First-principles data

r2SCAN molecular dynamics run on free monolayer of h-BN, recoil ejection of B from the surface, kick along the outward normal to the B atom, which has 3 B-N bonds to the surface and is outermost, 4.06 nm² cell at 0 K finished: threshold recoil energy = 19.7 eV, recoil threshold energy normalised by the frozen-atom removal energy = 1.17
r2SCAN molecular dynamics run on H-Si(111) with one Si-H bond on each topmost Si atom, recoil ejection of H from the surface, kick 25° from the outward normal at a random open azimuth to the H atom, which has 1 H-Si bond to the surface and is outermost, 1.15 nm² cell at 0 K (remark: this method missed its lab check on differences between elements' cohesive energies) finished: threshold recoil energy = 3.69 eV, recoil threshold energy normalised by the frozen-atom removal energy = 1.05
r2SCAN molecular dynamics run on (100)-oriented Si0.5Ge0.5 (2×1 surface reconstruction, termination of 1 Cl/dimer atom), recoil ejection of SiCl from the surface, kick along the outward normal to the group SiCl as a whole, which has 2 Si-Si and 1 Si-Ge bonds to the surface and whose Si lies 2.10 Å below the highest atom, 1.22 nm² cell at 0 K (remark: not checked against measurements; the threshold for a recoil of one of its atoms alone could be quite different) finished: threshold recoil energy = 8.49 eV, recoil threshold energy normalised by the frozen-atom removal energy = 1.41
r2SCAN molecular dynamics run on chlorinated rutile TiO2(110), with 2.6 terminal Cl and 2.6 bridging Cl per nm², recoil ejection of Cl from the surface, kick along the outward normal to the Cl atom, which has 1 Cl-Ti bond to the surface and is outermost, 1.15 nm² cell at 0 K (remark: not checked against measurements) finished: threshold recoil energy = 4.54 eV, recoil threshold energy normalised by the frozen-atom removal energy = 1.10
r2SCAN molecular dynamics run on initially bare TiN(100), then modified (N replaced by O: 11.2 per nm²), recoil ejection of TiO from the surface, kick along the outward normal to the group TiO as a whole with ligands that it shared with its neighbours, which has 4 Ti-O and 3 O-Ti bonds to the surface and whose Ti lies 0.88 Å below the highest atom, 0.71 nm² cell at 0 K (remark: not checked against measurements; the threshold for a recoil of one of its atoms alone could be quite different) finished: threshold recoil energy (at which the Ti leaves as Ti) = 7.14 eV